Calculated properties

We ran LDA on the neutral As vacancy (site 2 of 4) in InAl3As4 (indium aluminum arsenide) (P3m1) (pure-element reservoirs, 32-atom supercell) (remark: doubtful: it includes the strain energy of another functional's geometry) and found that its defect formation energy is 3.57 eV. When the neutral Al vacancy (12-fold site) in RhCu2Al4 intermetallic (Cmmm) (pure-element reservoirs, 42-atom supercell) is calculated with PBEsol (remark: doubtful), the defect formation energy is 1.98 eV. We ran PBEsol on the neutral Mo vacancy (site 3 of 3) in NbWMo6 intermetallic (P4/mmm) (pure-element reservoirs, 32-atom supercell) and found that its defect formation energy is 3.43 eV. When a neutral Mg vacancy in CsMgAgSe2 (C2/m) (30-atom cell, from the pure elements) is calculated with LAK (remark: doubtful: it includes the strain energy of another functional's geometry), the defect formation energy is 4.15 eV. We ran HSE06 on the neutral Mg vacancy in Mg6SiO8 (Fm-3m) (pure-element reservoirs, 60-atom supercell) (remark: doubtful: it includes the strain energy of another functional's geometry) and found that its defect formation energy is 9.98 eV. We ran HSE06 on a neutral Hf vacancy in Hf2ZrInC (P4/mmm) (30-atom cell, from the pure elements) (remark: doubtful: it includes the strain energy of another functional's geometry) and found that its defect formation energy is 1.84 eV. We ran PET-OMAD-S (machine-learned potential) on the neutral Cu vacancy (site 3 of 4) in Au3Cu8 intermetallic (C2/m) (33-atom simulation cell, Au-rich chemical potentials) and found that its defect formation energy is 0.82 eV. When a neutral Zn vacancy (site 2 of 3) in Mg3Cd2Zn3O8 (Cm) (32-atom cell, from the pure elements) is calculated with PET-OMat-S (machine-learned potential), the defect formation energy is 5.20 eV. When the neutral P vacancy (site 3 of 4) in Al2PAs (P1) (pure-element reservoirs, 32-atom supercell) is calculated with PBEsol (remark: doubtful: it relaxed to a cell whose proportions differ from the given one's by over 8%), the defect formation energy is 3.85 eV. When the neutral Ge vacancy in YNiGe (yttrium nickel germanide) (Pnma) (pure-element reservoirs, 24-atom supercell) is calculated with PET-OMat-S (machine-learned potential), the defect formation energy is 2.72 eV. When a neutral Ga interstitial in Sc5Ga2Si (Fmmm) (32-atom cell, from the pure elements) is calculated with PET-OMAD-S (machine-learned potential), the defect formation energy is 0.81 eV. When a neutral interstitial H atom in AuAg14Zn intermetallic (Amm2) (pure-element reservoirs, 32-atom supercell) is calculated with r2SCAN+D3(BJ)-ATM, the defect formation energy is 0.71 eV.